{"compound": "Ni₄HoB", "space_group": "P6/mmm, hexagonal", "method": "DFT (r2SCAN)", "partial DOS of Ho 5d states at EF per eV and Ho atom": 0.27, "partial DOS of Ni 3d states at EF per eV and Ni atom": 0.34, "partial DOS of B 2p states at EF per eV and B atom": 0.23}
{"compound": "CrMo₅", "space_group": "Cmmm, orthorhombic", "method": "DFT (r2SCAN)", "partial DOS of Mo 4d states at EF per eV and Mo atom": 0.42, "partial DOS of Cr 3d states at EF per eV and Cr atom": 0.52}